SrMg2PtGe [I4mm] / DFT (r2SCAN) / DOS near EF (about ±0.2 eV): 0.392 states/eV per atom
SrAg2GaSn [Imm2], (010) surface, 6.7 Å film / hybrid DFT (HSE06) (remark: doubtful) / DOS near EF (about ±0.2 eV): 0.312 states/eV per atom